Calculations on lanthanum thorium chromium silicide (LaTh₃Cr₈Si₈) (space group #123) with PBEsol yield a mass density of 7.24 g cm⁻³, a formation energy with respect to competing phases of 97 meV atom⁻¹ and a density of states at the Fermi energy of 0.46 per eV per atom. With HSE06, we obtain for cesium arsenide (Cs₃As₇) (space group #216) a calculated direct band gap of 1.80 eV, a calculated band gap in the presence of spin-orbit coupling of 1.78 eV, a mass density of 1.52 g cm⁻³ and a formation energy with respect to competing phases of 153 meV atom⁻¹. Calculations on manganese tin oxide (MnSnO₄) (space group #13) with r2SCAN+U+rVV10 yield a mass density of 6.33 g cm⁻³. With DD-r2SCANH with r2SCAN's spin-orbit coupling, we obtain for BiHg₃SeS₃Br (space group #198) a calculated band gap of 2.62 eV. With r2SCAN+rVV10, we obtain for MgSi₂Se₅ (space group #63) a mass density of 3.89 g cm⁻³, a formation energy with respect to competing phases of 38 meV atom⁻¹ and a cohesive energy (E_coh) of 3.84 eV atom⁻¹. Calculations on Y₂SeF₄ (space group #166) with r2SCAN+rVV10 yield a heat of formation of -3.98 eV atom⁻¹. Calculations on Si₃BN₅ (space group #194) with r2SCAN yield a mass density of 3.13 g cm⁻³, a formation energy with respect to competing phases of 263 meV atom⁻¹ and a cohesive energy (E_coh) of 5.95 eV atom⁻¹. With r2SCAN, we obtain for Ca₃SiSe₅ (space group #57) a heat of formation of -1.70 eV atom⁻¹. With r2SCAN+rVV10, we obtain for GeTaWS₇ (space group #10) (remark: the magnetic order is undecided) a largest site-resolved magnetic moment of 0.26 μ_B, a saturation magnetization of 0.00 T, an absolute spin polarisation at the Fermi level of 0.00 % and a magnetic energy difference ΔE = E_other − E_FM (lowest-energy other order) of -3 meV per magnetic atom. Calculations on GeSbBr₈ (space group #2) with r2SCAN+rVV10 yield a mass density of 4.17 g cm⁻³, a formation energy with respect to competing phases of 10 meV atom⁻¹ and a cohesive energy (E_coh) of 2.46 eV atom⁻¹. Calculations on the (110) face of magnesium molybdenum nitride (Mg₃MoN₄) (space group #5) with r2SCAN (remark: may be polar) yield a surface energy of 1.61 J/m^2. With r2SCAN, we obtain for TiTa7Fe4Ir6Sn8 (space group Pmm2) a magnetization M of 0.00 μ_B/atom. With r2SCAN, we obtain for the Pa-Mn-Al compound PaMnAl (space group #74) a mass density of 9.57 g cm⁻³, a cohesive energy (E_coh) of 4.62 eV atom⁻¹ and a density of states at the Fermi energy of 0.946 per eV per atom. Calculations on magnesium molybdenum oxide (MgMoO) (space group #129) with r2SCAN yield a mass density of 6.49 g cm⁻³, a formation energy with respect to competing phases of 64 meV atom⁻¹, a cohesive energy (E_coh) of 5.31 eV atom⁻¹ and a density of states at the Fermi energy of 0.23 per eV per atom. With r2SCAN, we obtain for Sr₂TiSiO₆ (space group #225) a heat of formation of -3.28 eV atom⁻¹. Calculations on copper tantalum oxide (Cu₂Ta₄O₁₁) (space group #15) with r2SCAN yield a mass density of 8.18 g cm⁻³, a formation energy with respect to competing phases of 34 meV atom⁻¹ and a cohesive energy (E_coh) of 6.77 eV atom⁻¹. With r2SCAN, we obtain for indium carbide (In₃C₂) (space group #2) a mass density of 6.00 g cm⁻³ and a density of states at the Fermi energy of 0.27 per eV per atom. Calculations on the (0001) face of lithium zinc scandium sulfide (LiZn₃Sc₂S₆) (space group #156) with r2SCAN+rVV10 yield a surface energy of 0.56 J/m^2. With PBEsol, we obtain for the (010) face of manganese iron aluminum boride (Mn₂Fe₂AlB₄) (space group #71) a work function φ of 4.22 eV. Calculations on PrH3 (space group Pnnm) with r2SCAN yield a heat of formation of -0.61 eV atom⁻¹. Calculations on Rh₂Si₂Se (space group #2) with r2SCAN+rVV10 yield a heat of formation of -0.67 eV atom⁻¹. Calculations on VPO5 (space group P21/m) (no spin) with r2SCAN yield a mass density of 2.91 g cm⁻³ and a cohesive energy (E_coh) of 5.42 eV atom⁻¹. With r2SCAN, we obtain for titanium molybdenum silicide (TiMoSi₂) (space group #11) (remark: the magnetic order is undecided) a largest site-resolved magnetic moment of 0.40 μ_B, a saturation magnetization of 0.00 T, an absolute spin polarisation at the Fermi level of 0.00 % and a magnetic energy difference ΔE = E_other − E_FM (lowest-energy other order) of -2 meV per magnetic atom. Calculations on zinc tantalum nitride (ZnTaN₂) (space group #227) with r2SCAN yield a calculated band gap of 0.00 eV. Calculations on NiCu2GeP4 (space group I-4) with r2SCAN+rVV10 yield a magnetization M of 0.00 μ_B/atom. With r2SCAN, we obtain for ordered Sr₀.₅Ca₀.₅AuAs (space group #44) a shear modulus of elasticity of 23 GPa and an elastic modulus (E) of 63 GPa. With r2SCAN, we obtain for Mg19SiO2N10 (space group P63/mmc) a mass density of 2.69 g cm⁻³ and a cohesive energy (E_coh) of 3.86 eV atom⁻¹. Calculations on TeSe₂ (space group #144) with r2SCAN+D4 yield a mass density of 5.26 g cm⁻³ and a formation energy with respect to competing phases of 12 meV atom⁻¹. Calculations on europium nickel nitride (EuNi₃N₃) (space group #15) with r2SCAN yield a heat of formation of -0.16 eV atom⁻¹. With PBEsol+DMFT at 600 K with a fixed double counting, paramagnetic, we obtain for V2Fe2C (space group P4/nmm) (double counting: fixed, bands: pbesol, kelvin: 600) a band gap of the paramagnetic state from DMFT of 0.0 eV, a largest long-time local moment (z component, paramagnetic DMFT) of 1.46 μ_B and a largest instantaneous local magnetic moment along one axis from DMFT of 2.18 μ_B. Calculations on silver zinc oxide (Ag₂Zn₂O₅) (space group #5) with r2SCAN yield a mass density of 5.76 g cm⁻³, a formation energy with respect to competing phases of 30 meV atom⁻¹, a cohesive energy (E_coh) of 3.31 eV atom⁻¹ and a density of states at the Fermi energy of 0.16 per eV per atom. With r2SCAN, we obtain for the (110) face of Sc-Pt-Al compound Sc₂PtAl (space group #225) a surface energy of 1.18 J/m^2.